DFT results

formula; space group; functional; result
CaGeS2; P21/m; r2SCAN+rVV10; "energy above the ground-state hull 97 meV atom⁻¹; E_coh 4.42 eV/atom; density ρ 3.35 g/cm^3"
Ba3Zn3In8; Immm; r2SCAN meta-GGA; "imaginary part of the interband dielectric function at 0.5 eV 87; imaginary part of the interband dielectric function at 0.75 eV 64; imaginary part of the interband dielectric function at 1 eV 44; imaginary part of the interband dielectric function at 1.25 eV 36; imaginary part of the interband dielectric function at 1.5 eV 31; imaginary part of the interband dielectric function at 2 eV 25"
KCd2Cl5; Cmcm; r2SCAN+rVV10; "per-atom electron population of the occupied K(3p) states 6.0; occupied K 3p band centre relative to the VBM -11.64 eV; per-atom electron population of the occupied Cd(4d) states 10; occupied Cd 4d band centre relative to the VBM -6.88 eV; per-atom electron population of the occupied Cl(3p) states 5.7; occupied Cl 3p band centre relative to the VBM -1.66 eV"
Y2NiGa3; Cm; r2SCAN meta-GGA; "electric field gradient Vzz at Ni -2.84 ×10²¹ V/m²; ηQ(Ni) 0.72; Ni quadrupolar coupling constant CQ (absolute value) 11.1 MHz; highest nuclear quadrupole resonance frequency of nickel 6.01 MHz"
Mg2IrAu; P4/mmm; r2SCAN meta-GGA; bulk resistivity times mean free path along the axis where the product is largest 16.1 ×10⁻¹⁶ Ω m²
Zr2Be2Al; P4/mbm; r2SCAN meta-GGA; "Be quadrupolar coupling constant CQ (absolute value) 0.389 MHz; highest nuclear quadrupole resonance frequency of beryllium 0.218 MHz; electric field gradient Vzz at Al 0.86 ×10²¹ V/m²; ηQ(Al) 0.00; Al quadrupolar coupling constant CQ (absolute value) 3.04 MHz; highest nuclear quadrupole resonance frequency of aluminum 0.913 MHz"
fcc Co; -; r2SCAN meta-GGA; "imaginary part of the interband dielectric function at 3 eV 17; imaginary part of the interband dielectric function at 5 eV 3.9"
Bi3AsTe3S3; R3m; r2SCAN+rVV10; "Bader volume averaged over Bi sites 23.9 Å3; Bader volume averaged over As sites 20.1 Å3; Bader volume averaged over Te sites 37.9 Å3; Bader volume averaged over S sites 27.2 Å3"
Ba2AcNpO6; P21/c; r2SCAN meta-GGA; magnitude of ms(Np) with SOC 1.69 μB
AlTi2Te4; C2/m; r2SCAN meta-GGA; theoretical E_gap 0.00 eV
La3Pd2Ge4; C2/m; r2SCAN meta-GGA; "C11 127 GPa; C12 72.0 GPa; C13 54.6 GPa; C22 137 GPa; C23 71.1 GPa; C33 135 GPa"
AgScTe2; R-3m; r2SCAN shifted to the HSE06 gap+SOC; "no(589 nm) 4.30; RI at 589 nm (along c) 4.02"
Ca2NiVO6; P21/m; r2SCAN+U; "site-projected magnetic moment of Ni 1.20 μB; site-projected magnetic moment of V 0.09 μB"
Zr3InN; R-3c; r2SCAN meta-GGA; "per-atom electron population of the occupied Zr(4d) states 2.9; centroid of the occupied Zr 4d PDOS (EF = 0) -2.34 eV; per-atom electron population of the occupied In(5s) states 1.1; centroid of the occupied In 5s PDOS (EF = 0) -6.69 eV; per-atom electron population of the occupied In(5p) states 2.5; centroid of the occupied In 5p PDOS (EF = 0) -2.65 eV"
La8Sb4AsTe3; R-3m; r2SCAN+rVV10; "first-neighbor distance r(La–As) 3.16 Å; first-neighbor distance r(La–Sb) 3.20 Å; first-neighbor distance r(La–Te) 3.26 Å"
Na2BaSi2O6; P21; r2SCAN meta-GGA; "per-atom electron population of the occupied Ba(5p) states 5.9; occupied Ba 5p band centre relative to the VBM -10.06 eV; per-atom electron population of the occupied Si(3p) states 0.9; occupied Si 3p band centre relative to the VBM -3.81 eV; per-atom electron population of the occupied O(2p) states 5.2; occupied O 2p band centre relative to the VBM -2.01 eV"
SrB12H12; P31c; HSE06 hybrid DFT; theoretical E_gap 7.11 eV
Na3PaV2Te6; C2/m; r2SCAN+rVV10; "m*_DOS (electrons) 16 mₑ; effective density of states for electrons at room temperature 1.5e+21 cm^-3; energy offset of the next same-spin conduction band 0.18 eV; exchange splitting between the conduction band minima of the two spin channels 0.30 eV; hole effective mass mp* 10 mₑ; valence band DOS mass 8.8 mₑ"
TiRuGe; Ima2; r2SCAN meta-GGA; "unscreened plasma frequency 1.69 eV; rms Fermi velocity ⟨v_F²⟩^(1/2) 2.34 ×10⁵ m/s; product of resistivity and mean free path 43.3 ×10⁻¹⁶ Ω m²; lowest Drude plasma frequency 1.25 eV; Drude plasma energy (maximum over directions) 2.33 eV; figure of merit ρλ along the optimal transport axis 24.7 ×10⁻¹⁶ Ω m²"
SrPd2Zn2; I4/mmm; r2SCAN meta-GGA; theoretical E_gap 0.00 eV
Fr2K(CO3)2; C2/m; r2SCAN meta-GGA; D(EF) 0.84 per eV per atom
Rb4PdAs2S8; P-1; r2SCAN+rVV10; energy separation between the two highest valence bands 0.00 eV
Li2TiOsO6; R3; r2SCAN meta-GGA; net spin moment 0.00 Bohr magnetons per atom
CuIn2PS2; I-4m2; r2SCAN meta-GGA; "first-neighbor distance r(Cu–S) 2.33 Å; first-neighbor distance r(In–S) 2.51 Å; first-neighbor distance r(In–P) 2.53 Å"